| compound | case | functional | remark | reaction enthalpy at 298 K [eV] |
|---|---|---|---|---|
| the reaction Ru(EtCp)(dmpd)(g) + 25 H2O(g) → Ru(s) + 11 CO2(g) + 3 CO(g) + 35 H2(g) | dmpd: 2,4-dimethylpentadienyl | ωB97M-V with measured sublimation enthalpies | this method missed its lab check | 13.53 |